Calculations on Pd<sub>3</sub>Te<sub>2</sub>(010) on Sb<sub>2</sub>S<sub>3</sub>(101) with r2SCAN+rVV10 (remark: this method failed a lab check: work of separation) yield an ideal work of separation (W<sub>sep</sub>) of 0.72 J/m^2.

Calculations on P21/m PbTi3O7(001) on F-43m BAs(111)B with r2SCAN+rVV10 yield an ideal work of separation (W<sub>sep</sub>) of 1.50 J/m^2, a shortest distance across the interface of 1.36 angstrom and a dipole-induced potential shift at the interface of -2.03 eV.

With r2SCAN+rVV10, we obtain for the Ta(110)/tungsten carbide-type TaN(10−10) interface (remark: this method failed its lab check) a separation work of 4.08 J/m^2, a W<sub>adh</sub> (upper limit 2 × metal surface energy) of 4.08 J/m^2 and a Young contact angle θ<sub>Y</sub> of 65 deg.

Calculations on P6/mmm YGa2(10-11) on P63/mmc V2AlC(0001) with r2SCAN+rVV10 yield an ideal work of separation (W<sub>sep</sub>) of 3.45 J/m^2, a shortest distance across the interface of 2.44 angstrom and a Φ(film) − Φ(substrate) of -0.74 eV.

Calculations on Mo<sub>3</sub>Ge(110) on AgAlTe<sub>2</sub>(110) with r2SCAN+rVV10 (remark: this method failed a lab check: work of separation) yield an ideal work of separation (W<sub>sep</sub>) of 2.64 J/m^2.

Calculations on PbZrO<sub>3</sub>(001) on monoclinic Al<sub>2</sub>O<sub>3</sub>(100) with r2SCAN+rVV10 yield an ideal work of separation (W<sub>sep</sub>) of 1.83 J/m^2, a shortest distance across the interface of 1.92 angstrom and a dipole-induced potential shift at the interface of -1.23 eV.

With r2SCAN+rVV10, we obtain for NbAu<sub>2</sub>(10-11) on HfS<sub>3</sub>(001) (remark: this method failed a lab check: work of separation) an ideal work of separation (W<sub>sep</sub>) of 1.11 J/m^2.

Calculations on PbTe(111) on hexagonal MoTe<sub>2</sub>(0001) with r2SCAN+rVV10 yield an ideal work of separation (W<sub>sep</sub>) of 0.29 J/m^2, a shortest distance across the interface of 3.42 angstrom and a dipole-induced potential shift at the interface of -0.03 eV.